DFT results

BaCO3 in Pnma, No. 62 was studied in GGA-PBE, where its ρ_calc equals 3.760 g/cm^3, its mean nearest-neighbour (NN) spacing equals 1.578 Å, its unit-cell parameter a equals 7.678 Å, its lattice constant b equals 9.517 Å, its c-axis length equals 4.770 Å and its mean distance between the barium site and the 6 closest atoms equals 2.736 Å. In experiments on BaCO3 (Pnma), the density is 4.3 g/cm³ (synthetic) and a = 5.31 Å (oP20, on the paper's own axes).

Ta2HfN3 in P-6, No. 174 was studied in DFT-LDA, where its ρ_calc equals 14.13 g/cm^3, its mean nearest-neighbour (NN) spacing equals 2.075 Å, its unit-cell parameter a equals 5.211 Å, its c-axis length equals 2.910 Å and its mean distance between the hafnium site and the 6 closest atoms equals 2.197 Å.

Mg2Sb in I4/mmm was studied in GGA-PBEsol, where its ρ_calc equals 4.070 g/cm^3, its mean nearest-neighbour (NN) spacing equals 2.944 Å, its unit-cell parameter a equals 4.310 Å, its c-axis length equals 14.97 Å and its average distance from the Mg site to its first coordination shell equals 3.125 Å.

LaYLu2O6 in P4/mmm, No. 123 was studied in r²SCAN, where its ρ_calc equals 7.532 g/cm^3, its mean nearest-neighbour (NN) spacing equals 2.268 Å, its unit-cell parameter a equals 4.204 Å, its c-axis length equals 8.405 Å and its mean distance between the lutetium site and the 6 closest atoms equals 2.102 Å.

Within GGA-PBE, Ba3PBi in P6_3/mmc, No. 194 is found to have a ρ_calc of 5.073 g/cm^3, a mean nearest-neighbour (NN) spacing of 3.247 Å, a unit-cell parameter a of 8.164 Å, a c-axis length of 7.393 Å and a mean distance between the phosphorus site and the 6 closest atoms of 3.039 Å.

Within r²SCAN, SnIn2Te4 in I-4m2 is found to have a ρ_calc of 6.312 g/cm^3, a mean nearest-neighbour (NN) spacing of 2.952 Å, a unit-cell parameter a of 6.161 Å, a c-axis length of 11.90 Å and a mean distance between the indium site and the 6 closest atoms of 3.034 Å.

In4AlN2As3 in C2, No. 5 was studied in GGA-PBEsol, where its ρ_calc equals 5.898 g/cm^3, its mean nearest-neighbour (NN) spacing equals 2.215 Å, its unit-cell parameter a equals 11.85 Å, its lattice constant b equals 5.615 Å, its c-axis length equals 8.585 Å and its lattice angle β of the conventional cell equals 133.2 °.

Within GGA-PBEsol, C15 ZrZn2 in Fd-3m, No. 227 is found to have a ρ_calc of 7.646 g/cm^3, a mean nearest-neighbour (NN) spacing of 2.722 Å, a unit-cell parameter a of 7.279 Å and a mean distance between the zirconium site and the 16 closest atoms of 3.051 Å. In the lab, ZrZn2 (Fd-3m) shows a density of 7.16 g/cm³ (cubic) and a = 7.381 Å (MgCu2 type).